{"formula": "amorphous In-Ga-Zn-O (In:Ga:Zn = 1:4:1)", "case": "O atom (bonded to 1 In and 2 Ga; 2.84 Å from the defect) at interstitial H (charge -1; as a hydroxyl; nearest metals Ga at 2.3 Å, Ga at 2.5 Å, Ga at 2.5 Å, Ga at 2.9 Å and In at 3.3 Å)", "xc": "LAK on r2SCAN geometries", "remark": "such values missed their lab check; a learned potential made the glass; metals trap two of the electrons, and in HSE06 such forms are almost never as stable as charge +1; includes a lasting rearrangement of the glass", "quadrupole coupling C_Q of ¹⁷O [MHz]": 6.10}
{"formula": "4H-SiC", "sg": "P63mc", "case": "Ta atom occupying a Si lattice site, 4H polytype, charge -1, spin 1, on the quasi-cubic site of Si, about C3v symmetry, nucleus: C with 4 Si at 1.88 Å, 4.22 Å from the atom with the most spin, mean of 6 alike", "xc": "r2SCAN on HSE06 geometries", "net spin on the atom (in its Voronoi cell) [electrons]": 0.012}
{"formula": "α-quartz SiO2(0001) (9.7 geminal silanols per nm²) with 9.7 OH per nm² replaced by F", "case": "one impact of a neutral 25 eV Ar atom, perpendicular incidence, target point 0.1 Å from the highest Si, line 0.91 Å from F lying 1.3 Å above the top and 0.10 Å from Si lying at the top, substrate at 0 K", "xc": "r2SCAN molecular dynamics", "remark": "the total energy wasn't well conserved; one trajectory, not a mean", "greatest recoil energy of any of the slab's Si atoms [eV]": 1.87, "greatest recoil energy of any of the slab's O atoms [eV]": 1.86, "greatest recoil energy of any of the slab's F atoms [eV]": 10.61}
{"formula": "β-ZrF4(-111) surface", "case": "reaction ZrI* + F* + HI(g) → ZrI2* + HF(g) at a top Zr atom (originally bonded to 6 F), surface area of 1.80 nm² per cell", "xc": "RPBE//r2SCAN+rVV10", "remark": "not checked against measurements", "reaction energy of the ligand's uptake [eV]": 1.14}
{"formula": "N2H4 on rhodium(111) with a Me-amd precoverage of 2.5 per nm²", "case": "1.57 nm² cell, Me-amd: N,N'-dimethylacetamidinate", "xc": "optB88-vdW//rev-vdW-DF2", "remark": "the same calculation in rev-vdW-DF2 missed its lab check on clean surfaces", "adsorption energy (negative if bound) [eV]": -1.34}
{"formula": "one H atom on free-standing monolayer 1H-MoS2 with one S vacancy in the upper face", "case": "where it lands from below", "xc": "RPBE-D3(0) on r2SCAN+rVV10 geometries", "net spin moment [μB]": 1}
{"formula": "Ga vacancy near the interface of SiO2 on polar Al0.25Ga0.75N", "case": "interface 1 (SiO2 against metal-polar (0001) Al0.25Ga0.75N), 5.8 Å into Al0.25Ga0.75N, bonded to 4 N", "xc": "HSE06", "remark": "one site in one model; a metastable level; the defect moves or rebonds away from this site; includes a wider rearrangement of the stack; not converged with the cell's size; an unsure charge correction; this method missed its lab check; includes rebonding", "vertical level above valence band of Al0.25Ga0.75N (charge +3 to +2) [eV]": 2.33, "relaxation energy after the vertical transition (charge +3 to +2) [eV]": 1.09, "vertical level above valence band of Al0.25Ga0.75N (charge +2 to +3) [eV]": -0.16, "relaxation energy after the vertical transition (charge +2 to +3) [eV]": 1.41, "mass-weighted displacement ΔQ between the charge states (+3/+2) [amu^½ Å]": 10.3}
{"formula": "N-for-O substitution in the near-interface region of an a-Al2O3/bixbyite In2O3(001) stack", "case": "at a depth of 2.5 Å from interface 1 in bixbyite In2O3", "xc": "r²SCAN", "remark": "one site in one model; a metastable level in HSE06; includes a wider rearrangement of the stack; an unsure charge correction; the same calculation in HSE06 missed its lab check", "transition level above valence band of bixbyite In2O3 (+4/+3) [eV]": 1.46}
{"formula": "2H-AlN", "case": "Be–vacancy defect pair (Be_{Al}–Va_{N}), charge -1, spin 1/2, about Cs symmetry, nucleus: N with 4 Al at 1.87 to 1.92 Å, 3.66 Å from the atom with the most spin, mean of 2 alike", "xc": "PBEsol on HSE06 geometries", "isotropic ¹⁴N hyperfine coupling a [MHz]": 2.53, "axial ¹⁴N hyperfine coupling b (A∥ = a + 2b) [MHz]": 0.46, "net spin on the atom (in its Voronoi cell) [electrons]": 0.012}
{"formula": "monoclinic HfO2", "sg": "P21/c", "case": "Sn–Li defect pair (Sn_{Hf}–Li_{i}), charge -1, atom: Sn with 7 O at 2.07 to 2.66 Å and 1 Li at 2.65 Å, part of the defect", "xc": "PBEsol ΔSCF on r2SCAN geometries", "remark": "such values missed their lab check, which had only other elements", "core-level Sn 3d binding-energy shift (relative to Sn on Hf's site at charge 0) [eV]": -1.95}
{"formula": "amorphous In-Zn oxide (In:Zn = 1:2)", "case": "Zn atom (bonded to 5 O; 3.70 Å from the defect) at an O vacancy (charge +2; the missing O was bonded to 3 In and 1 Zn; nearest metals In at 2.2 Å, Zn at 2.2 Å, In at 2.5 Å, In at 2.5 Å and Zn at 3.2 Å)", "xc": "LAK on r2SCAN geometries", "remark": "such values missed their lab check; a learned potential made the glass; includes a lasting rearrangement of the glass", "quadrupole coupling C_Q of ⁶⁷Zn [MHz]": 27.7}
{"formula": "hydroxyl-covered anatase TiO2(001) with a terminal OH density of 4.7 × 10¹⁴ cm⁻²", "case": "surface Ti atom (bonded to 5 O, and to O of the adsorbate; 1.6 Å below the adsorbate-free surface's top heavy atom; one of 2 alike) beside intact adsorbed Si(nPr)(OMe)3, adsorption density 0.78 nm⁻²", "xc": "r2SCAN+rVV10", "remark": "the real surface's full reconstruction is left out", "shortest bond length Ti-O [Å]": 1.78, "longest bond length Ti-O [Å]": 2.02, "bond length Ti-O (to the adsorbate) [Å]": 2.04}
{"formula": "Cu on the Ni sublattice at the coincidence-matched interface of Si-terminated NiSi2(111) and Ti-terminated TiN(111)", "case": "most compressed Ni site substituted (one solute per 0.88 nm²), 7:12 commensurate cells, misorientation 10.9°, TiN strains -2.8% and -2.8%", "xc": "r²SCAN", "remark": "not checked against measurements; an idealized interface, with no sites tried inside the TiN", "segregation energy from a substitutional site in bulk NiSi2 (negative if bound) [eV]": -0.34}
{"formula": "the product complex of the gas-phase ligand exchange Pt(CH3)2(cod) + AlI3 → Pt(CH3)(cod)I + Al(CH3)I2", "case": "singlet; cod: 1,5-cyclooctadiene", "xc": "ωB97M-V//ωB97X-D3(BJ)", "remark": "not checked against measurements", "enthalpy at 298 K relative to the separated reactants [kJ/mol]": -117.8}
{"formula": "monolayer of MoS2, then modified (S replaced by 2 O: 2.9 per nm²)", "case": "recoil ejection of S from the surface, outward normal impulse on the sulfur atom, bound to the surface via 4 molybdenum neighbors and recessed 2.17 Å from the highest atom, 1.40 nm² simulation cell at 0 K", "xc": "r2SCAN molecular dynamics", "remark": "not checked against measurements; it passes close to another atom; from the kinematics of one elastic head-on hit from behind, so not a sputtering threshold", "minimum He ion energy to give the threshold recoil [eV]": 19.2, "minimum Ne ion energy to give the threshold recoil [eV]": 7.97, "minimum Ar ion energy to give the threshold recoil [eV]": 7.65, "minimum Kr ion energy to give the threshold recoil [eV]": 9.44, "minimum Xe ion energy to give the threshold recoil [eV]": 12.0, "minimum electron energy to give the threshold recoil [keV]": 101}
{"formula": "the reaction MoO2Cl2* → MoOCl2* + O* on Si-terminated tetragonal MoSi2(112) precovered with 4.0 N(CH3)2 per nm²", "case": "1.24 nm² cell", "xc": "harmonic transition-state theory on r2SCAN+rVV10//rev-vdW-DF2", "remark": "the same calculation in rev-vdW-DF2 missed its lab check on clean surfaces' barriers; the surface itself rearranges; any barrier to entering the layer is left out; may be too fast, as any rise to the separated fragments isn't counted", "log10 of the reaction probability per collision from the gas (300 °C, if the layer doesn't block it)": 0.0}